Computed values

| Compound | Symmetry | Case | Theory | Remark | Result |
|---|---|---|---|---|---|
| Ti₃WRu₄(112̄0) surface | R3̄m | 8.6 Å film | r²SCAN | - | mean nearest-neighbour (NN) spacing 2.565 Å; extent of the slab's atomic coordinates along the surface normal 6.754 Å; smallest interatomic separation 2.476 Å |
| La₃Si₂C₂(100) surface | I4/mmm | 7.6 Å film | r²SCAN | - | mean nearest-neighbour (NN) spacing 2.176 Å; extent of the slab's atomic coordinates along the surface normal 5.865 Å; smallest interatomic separation 1.742 Å |
| Pd8Cu | - | (110) film, about 12 Å thick ({100} on the underlying cubic axes), with Ni for the outermost Pd | GGA-PBEsol | - | mean nearest-neighbour (NN) spacing 2.530 Å; thickness d from the bottommost to the topmost atom 9.002 Å; substituent–host nearest-neighbor distance in the film 2.457 Å |
| Ru₄Ni(110) surface | Immm | 8.6 Å film | r²SCAN | - | mean nearest-neighbour (NN) spacing 2.552 Å; extent of the slab's atomic coordinates along the surface normal 6.373 Å; smallest interatomic separation 2.540 Å |
| HfTa₅Mn₆(010) surface | Cmmm | 19.4 Å film | GGA-PBEsol | - | mean nearest-neighbour (NN) spacing 2.598 Å; extent of the slab's atomic coordinates along the surface normal 17.21 Å; smallest interatomic separation 2.562 Å |
| Ga3Al2As5 | I-4m2 | (100) surface, 4.0 Å film | r²SCAN | - | mean nearest-neighbour (NN) spacing 2.388 Å; extent of the slab's atomic coordinates along the surface normal 2.954 Å; smallest interatomic separation 2.384 Å |
| NbAsO₅(100) surface | P4/n | 9.9 Å film | HSE | - | mean nearest-neighbour (NN) spacing 1.694 Å; extent of the slab's atomic coordinates along the surface normal 9.530 Å; smallest interatomic separation 1.600 Å |
| Cs5CuAs2 | R-3m | (10-10) surface, 7.1 Å film | r²SCAN | - | mean nearest-neighbour (NN) spacing 3.071 Å; extent of the slab's atomic coordinates along the surface normal 10.78 Å; smallest interatomic separation 2.269 Å |
| Hf₃Mn₂Pd(101) surface | P4/mmm | 9.0 Å film | r²SCAN | - | mean nearest-neighbour (NN) spacing 2.702 Å; extent of the slab's atomic coordinates along the surface normal 8.603 Å; smallest interatomic separation 2.560 Å |
| TaPt(110) surface | P4/mmm | 17.8 Å film | r²SCAN | - | mean nearest-neighbour (NN) spacing 2.781 Å; extent of the slab's atomic coordinates along the surface normal 15.89 Å; smallest interatomic separation 2.747 Å |
| KBiSSe | R3m | (11-20) surface, 10.4 Å film | HSE | - | mean nearest-neighbour (NN) spacing 2.761 Å; extent of the slab's atomic coordinates along the surface normal 8.887 Å; smallest interatomic separation 2.519 Å |
| Y₂PdAs₂(101̄0) surface | P6₃mc | 11.0 Å film | r²SCAN | - | mean nearest-neighbour (NN) spacing 2.704 Å; extent of the slab's atomic coordinates along the surface normal 9.570 Å; smallest interatomic separation 2.348 Å |
| HfFe₂Ge(110) surface | Fm3̄m | 16.7 Å film | GGA-PBEsol | - | mean nearest-neighbour (NN) spacing 2.523 Å; extent of the slab's atomic coordinates along the surface normal 14.88 Å; smallest interatomic separation 2.442 Å |
| TaO₂(001) surface | P2₁/c | 5.1 Å film | r²SCAN | - | mean nearest-neighbour (NN) spacing 1.913 Å; extent of the slab's atomic coordinates along the surface normal 4.439 Å; smallest interatomic separation 1.858 Å |
| Ca2Pd2In3 | C2/m | (100) surface, 9.5 Å film | r²SCAN | - | mean nearest-neighbour (NN) spacing 2.764 Å; extent of the slab's atomic coordinates along the surface normal 7.464 Å; smallest interatomic separation 2.714 Å |
| In₄GaP₅(100) surface | I4̄m2 | 4.1 Å film | HSE | - | mean nearest-neighbour (NN) spacing 2.433 Å; extent of the slab's atomic coordinates along the surface normal 2.626 Å; smallest interatomic separation 2.290 Å |
| scheelite ScVO₄(101) surface | - | 8.8 Å film | HSE | - | mean nearest-neighbour (NN) spacing 1.760 Å; extent of the slab's atomic coordinates along the surface normal 8.071 Å; smallest interatomic separation 1.657 Å |
| TiVAl2 | I4/mmm | (100) surface, 5.8 Å film | r²SCAN | doubtful | mean nearest-neighbour (NN) spacing 2.744 Å; extent of the slab's atomic coordinates along the surface normal 4.005 Å; smallest interatomic separation 2.677 Å |
| Hf2Au3Cu | - | (110) film, about 7 Å thick, with Ag for the outermost Au | GGA-PBEsol | - | mean nearest-neighbour (NN) spacing 2.772 Å; thickness d from the bottommost to the topmost atom 5.132 Å; substituent–host nearest-neighbor distance in the film 2.763 Å |
| Pt₂PdB(100) surface | Cmcm | 8.4 Å film | r²SCAN | - | mean nearest-neighbour (NN) spacing 2.156 Å; extent of the slab's atomic coordinates along the surface normal 6.826 Å; smallest interatomic separation 2.060 Å |
| Ni5Ge | Cmme | (110) surface, 4.0 Å film | r²SCAN | - | mean nearest-neighbour (NN) spacing 2.412 Å; extent of the slab's atomic coordinates along the surface normal 2.256 Å; smallest interatomic separation 2.377 Å |
| CaMgO2 | - | (010) film, about 9 Å thick, with Cu for the outermost Mg | GGA-PBEsol | - | mean nearest-neighbour (NN) spacing 2.157 Å; thickness d from the bottommost to the topmost atom 6.981 Å; substituent–host nearest-neighbor distance in the film 2.101 Å |
| AgAuSn(110) surface | F4̄3m | 13.6 Å film | r²SCAN | - | mean nearest-neighbour (NN) spacing 2.750 Å; extent of the slab's atomic coordinates along the surface normal 11.81 Å; smallest interatomic separation 2.707 Å |
| SnGeO₄(100) surface | Pmmm | 7.6 Å film | HSE | - | mean nearest-neighbour (NN) spacing 1.876 Å; extent of the slab's atomic coordinates along the surface normal 6.498 Å; smallest interatomic separation 1.766 Å |